DFT results

Task: estimate the RPBE//rev-vdW-DF2 result for NO_ads → N_ads + O_ads on the (110) surface of molybdenum (remark: not checked against measurements).
Answer: energy change of the surface reaction, each species adsorbed on its own -3.12 eV

Task: estimate the hybrid DFT (HSE06) result for a Si dangling bond (backed by two Si and one O) near the interface of SiO2 on Si(001) (model 3) (0.7 Å into the Si from interface 2, total charge 0, reaction: Si• + H2O → Si-OH + H) (remark: one path at one site in one model; the released atom ends up bonded, not free; an end point may not be fully relaxed; not checked against measurements).
Answer: energy of the initial state with respect to the neutral dangling bond plus free H₂O 1.10 eV

Q: What does r2SCAN-D4//ωB97X-D3(BJ) give for the product-side complex on the gas-phase silylation pathway from InCl₃ + SiH₄ to In(SiH₃)Cl₂ + HCl (S = 0) (remark: not checked against measurements)?
A: The enthalpy relative to the separated reactants at 298 K is 21.1 kJ mol⁻¹.

Task: estimate the r2SCAN+rVV10//rev-vdW-DF2 result for the reaction AlH(iPr-amd)* → AlH* + iPr-amd* on Co(0001) (iPr-amd: N,N'-diisopropylacetamidinate) (remark: this method puts whole depositions too far uphill).
Answer: energy change of the surface reaction, each species adsorbed on its own -0.31 eV

Q: What does optB88-vdW//r2SCAN+rVV10 give for the reaction [C2H3O2]* + MoOCl4 → Cl* + [C2H3O2]MoOCl3 at a full inhibitor layer of acetic acid (bound by AcOH + OH* → C2H3O2* + H2O; 3.4 per nm²), less one molecule per cell, on amorphous SiO₂ with 4.1 OH/nm² (slab cell with a surface area of 1.45 nm²) (remark: not checked against measurements; from a constrained structure, not a true saddle; one patch of a glass that a learned potential made; the slab has a lower form)?
A: The transition-state energy relative to the separated reactants is 0.76 eV and the activation energy from the adsorbed state is 1.77 eV.

Q: What does PBE0-D3(BJ) on r2SCAN+rVV10 geometries give for the reaction Si-O + NH3 → Si-NH2 + H-O of one molecule with one Si-O bond in amorphous Al2SiO5 (at one 1.66 Å bond picked as typical, with the attacked Si bonded to 4 O, and the leaving O to 1 Si and 2 Al at angles of 106° and 116° to the bond) (remark: barely checked against measurements; a learned potential made the glass; other bonds change too; probably about 0.2 eV too low, to judge by coupled cluster on molecules; the search is unsure in glasses with a metal; the attacked bond doesn't fully break)?
A: The TS energy (relative to the isolated molecule and bare glass) is 1.94 eV.

Q: What does RPBE on r2SCAN geometries give for Mo on Ta's site in amorphous TaN (mean over sites) (remark: not checked against measurements; a learned potential made the glass; some hops don't start from their lowest state; some hops differ from the host atom's; sites were chosen for an easy hop of the host's atom)?
A: The energy gained on bringing a Ta vacancy from far away to a neighbouring site is -0.27 eV.

Q: What does harmonic transition-state theory on rev-vdW-DF2 give for surface decomposition of MoCl₂* to MoCl* + Cl* on the Si termination of tetragonal-phase MoSi₂(112) (remark: this method missed its lab check on barriers)?
A: The base-10 logarithm of the forward reaction rate constant in s⁻¹ at 200 °C is 5.4, the base-10 logarithm of the forward reaction rate constant in s⁻¹ at 300 °C is 6.7, the base-10 logarithm of the forward reaction rate constant in s⁻¹ at 400 °C is 7.7 and the log10 of the site-normalized backward rate constant in s⁻¹ at unit coverages, 300 °C is 4.4.